At the DD-r²SCANH level, rhombohedral NaBa₃RuO₆ (space group R3̄c) (remark: not the ground state) shows a calculated maximum bandgap in the neighbourhood of the Fermi energy of 3.179 eV, a calculated HOMO-LUMO gap of 3.179 eV and a maximum atom-resolved spin moment of 1.894 μB.
At the HSE06 level, the (101̄0) facet of NiAs-type nickel polonide (film thickness 10.8 Å) shows a workfunction of 4.38 eV.
According to HSE06, SrTiP2O8 (space group C2/c) has a calculated maximum bandgap in the neighbourhood of the Fermi energy of 4.608 eV and a calculated HOMO-LUMO gap of 4.608 eV. In experiments on SrTiP2O8 (phase not stated), the optical gap is 3.6 eV (UV absorption edge, UV-Vis absorption).
According to HISS, the (010) facet of monoclinic ordered Ga₀.₆Al₀.₄P₀.₈Sb₀.₂ (space group Cm) (film thickness 7.9 Å) (remark: doubtful: it includes the strain energy of another functional's geometry) has a specific surface energy of 0.86 J/m^2.
At the HSE06 level, the (100) facet of orthorhombic Ta₂Al₃ (space group Fdd2) (film thickness 6.8 Å) shows a calculated bandgap of 0.00 eV.
According to AM05, the (110) facet of tetragonal Y₃ScAl₄ (space group P4/mmm) (film thickness 9.9 Å) has a calculated bandgap of 0.00 eV.
According to PBEsol, rhombohedral Ta₃Nb₄C₇ (space group R3̄m) has a formation energy of -0.66 eV per atom.
According to PBEsol, Ir incorporated on the Co sublattice in tetragonal Co₂NiAg (space group I4/mmm) (substitution level 1/18) has a substitutional energy of 0.10 eV.
At the r²SCAN level, the (101̄0) facet of hexagonal Ti₂RuAl₃ (space group P6₃/mmc) (film thickness 4.4 Å) shows a workfunction of 3.81 eV.
According to mBEEF, the (101) facet of tetragonal CaTi₂Ir₃ (space group P4/mmm) (film thickness 8.7 Å) has a workfunction of 3.67 eV.
According to LDA, Se incorporated on the S sublattice (next to 1 Sb) in a sheet of SbS₂ (substitution level 1/20) (remark: doubtful: it includes the strain energy of another functional's geometry) has a substitutional energy of 0.80 eV.
According to r²SCAN, the (112̄0) facet of trigonal Pt₂Al₃ (space group P3̄m1) (film thickness 8.4 Å) has an average nearest-neighbor distance of 2.501 Å, a height difference between the highest and lowest nuclei in the film of 6.330 Å and a shortest interatomic distance of 2.474 Å.